PBE gives Cr1 Cs4 S4 [No. 114] a calculated VBM–CBM gap of 0.81 eV.